Calculations on Ti2VZn (space group P4/mmm) with MACE-MPA-0 (machine-learned potential) (remark: without LO-TO splitting) yield a top optical phonon of 213 cm⁻¹.

Calculations on sinoite (disilicon dinitride oxide) ([001], [100] shear strain component = +3.38%) with PBEsol (remark: without LO-TO splitting) yield a top optical phonon of 1052 cm⁻¹.

With r²SCAN, we obtain for Al2Zr5 (space group C2/m) (6 GPa) (remark: without LO-TO splitting) a top optical phonon of 308 cm⁻¹.

Calculations on AlCoGe (space group P4/nmm) (-1% biaxial strain parallel to (110)) with PBEsol (remark: without LO-TO splitting) yield a top optical phonon of 377 cm⁻¹.